At the DFT (LDA) level, trigonal ordered Cd$_{0.5}$Hg$_{0.5}$Te [No. 156] (+1% biaxial strain parallel to (0001)) shows a volume of 34 Å³ per atom.